{"formula": "YPd3H", "sg": "P63/mmc", "xc": "phonons alone in r2SCAN, at 300 K", "r2SCAN electron mean free path at 300 K [nm]": 30.8}
{"formula": "CaAg2Ge2", "sg": "I4/mmm", "xc": "phonons alone in r2SCAN, at 300 K", "r2SCAN electron mean free path at 300 K [nm]": 13.9}
{"formula": "CsIr2In9", "sg": "P6/mmm", "xc": "phonons alone in r2SCAN, at 300 K", "r2SCAN electron mean free path at 300 K [nm]": 19.5}
{"formula": "LaNi2Si2", "sg": "I4/mmm", "xc": "phonons alone in r2SCAN, at 300 K", "r2SCAN electron mean free path at 300 K [nm]": 5.3}
{"formula": "RbY3S4", "sg": "R-3m", "xc": "phonons alone in r2SCAN, at 300 K", "r2SCAN electron mean free path at 300 K [nm]": 3.3}
{"formula": "Y2PPo", "sg": "R-3m", "xc": "phonons alone in r2SCAN, at 300 K", "r2SCAN electron mean free path at 300 K [nm]": 6.9}
{"formula": "Th2SiAs", "sg": "P4/mmm", "xc": "phonons alone in r2SCAN, at 300 K", "r2SCAN electron mean free path at 300 K [nm]": 9.6}
{"formula": "SrRh3B2", "sg": "P6/mmm", "xc": "phonons alone in r2SCAN, at 300 K", "r2SCAN electron mean free path at 300 K [nm]": 21.7}
{"formula": "CaNiAsH", "sg": "P3m1", "xc": "phonons alone in r2SCAN, at 300 K", "r2SCAN electron mean free path at 300 K [nm]": 7.9}
{"formula": "ScAlSi", "sg": "Cmcm", "xc": "phonons alone in r2SCAN, at 300 K", "r2SCAN electron mean free path at 300 K [nm]": 12.7}
{"formula": "Ca2Pt3", "sg": "Immm", "xc": "phonons alone in r2SCAN, at 300 K", "r2SCAN electron mean free path at 300 K [nm]": 20.9}
{"formula": "Sc2NH2", "sg": "P-3m1", "xc": "phonons alone in r2SCAN, at 300 K", "r2SCAN electron mean free path at 300 K [nm]": 6.6}
{"formula": "YRu2As2", "sg": "I4/mmm", "xc": "phonons alone in r2SCAN, at 300 K", "r2SCAN electron mean free path at 300 K [nm]": 5.7}
{"formula": "TaH", "sg": "Cccm", "xc": "phonons alone in r2SCAN, at 300 K", "r2SCAN electron mean free path at 300 K [nm]": 16.1}
{"formula": "KSrPd3Au", "sg": "R3m", "xc": "phonons alone in r2SCAN, at 300 K", "r2SCAN electron mean free path at 300 K [nm]": 17.4}
{"formula": "CaPt2Zn2", "sg": "I4/mmm", "xc": "phonons alone in r2SCAN, at 300 K", "r2SCAN electron mean free path at 300 K [nm]": 13.7}
{"formula": "TaBeB", "sg": "P63/mmc", "xc": "phonons alone in r2SCAN, at 300 K", "r2SCAN electron mean free path at 300 K [nm]": 43.0}
{"formula": "BiThTe", "sg": "P4/nmm", "xc": "phonons alone in r2SCAN, at 300 K", "r2SCAN electron mean free path at 300 K [nm]": 8.9}
{"formula": "cubic Laves phase MgZn2", "xc": "phonons alone in r2SCAN, at 300 K", "r2SCAN electron mean free path at 300 K [nm]": 24.2}
{"formula": "ScTi2N2", "sg": "Immm", "xc": "phonons alone in r2SCAN, at 300 K", "r2SCAN electron mean free path at 300 K [nm]": 5.6}
{"formula": "BaPdBi", "sg": "P-6m2", "xc": "phonons alone in r2SCAN, at 300 K", "r2SCAN electron mean free path at 300 K [nm]": 4.5}
{"formula": "Ti2W4Tc", "sg": "I4/mmm", "xc": "phonons alone in r2SCAN, at 300 K", "r2SCAN electron mean free path at 300 K [nm]": 10.6}
{"formula": "rocksalt ScAs", "xc": "phonons alone in r2SCAN, at 300 K", "r2SCAN electron mean free path at 300 K [nm]": 30.2}
{"formula": "TiS", "sg": "P63/mmc", "xc": "phonons alone in r2SCAN, at 300 K", "r2SCAN electron mean free path at 300 K [nm]": 3.6}